Computed values

Crystal	Space group	System	Theory	Remark	Result
In2S3Sb2Te3	R3m, No. 160	-	rVV10	-	Hill shear modulus 10.37 GPa; E_VRH 28.42 GPa; elastic constant C11 66.46 GPa; elastic constant C12 39.91 GPa; elastic constant C13 22.19 GPa
AlAsIn2Sb2	P1, No. 1	-	HSE06	doubtful	589 nm refractive index 4.169
MgSnAt4	-	sheet	r2SCAN+rVV10	-	valence band maximum below the vacuum level 5.5 eV
Al5Co2Ni	R-3m, No. 166	Hg at the Al position (site 3 of 3), x_Hg = 5%	TM	-	electronic DOS in a window of about ±0.4 eV centered on the Fermi energy 0.796 states/eV per atom; spin polarisation near the Fermi level -51.72 %; total magnetic moment per cell 14.51 μ_B; maximum spin magnetic moment on a single atom 1.499 μ_B